Calculated properties

Formula, Symmetry, System, Theory, Remark, Electron effective mass m* [m₀]
hexagonal KICl2, "P6_3/mmc, #194", -, SCAN+rVV10, -, 0.87
orthorhombic ordered Ba0.75Ca0.25Te, "Cmmm, #65", -, PBEsol, doubtful, 0.36
SnPt2Se6, P-31m, "sheet, 2 layers", r2SCAN, -, 0.92
rhombohedral BiMgO3, "R-3, #148", -, LDA, -, 0.73
orthorhombic ordered Ba0.5Ca1.5Ge, "Pmc2_1, #26", -, r2SCAN+D3(BJ)-ATM+SOC, -, 0.22
TlSe-type InKS2, -, -, PBEsol+D3, -, 0.26
Cs4Au2AsP, Amm2, -, r2SCAN, -, 0.42
triclinic ordered ReS1.5Se0.5, "P-1, #2", "2D form, 2-layer", TASK, -, 0.58
tetragonal Sr2AsBr, "I4_1/amd, #141", -, PBEsol, -, 0.36
monoclinic ordered SnS1.2Se0.8, "C2/m, #12", -, LDA, "doubtful: the k-points may have missed a band edge, or a crossing of bands", 0.38
tetragonal Al2CuAgSe4, "I-42m, #121", -, PBEsol, -, 0.10
tetragonal Ga2BP2As, "I-4m2, #119", -, PBEsol, -, 0.31
Hf3TiS8, R-3m, -, TASK, -, 0.67
triclinic ordered Al0.5Ga1.5Te5, "P1, #1", -, r2SCAN+D3(BJ), -, 0.44
InAlS3, C2/m, -, LDA, -, 0.22
trigonal Zn2HgS2Se, "P3m1, #156", -, HISS+SOC, -, 0.15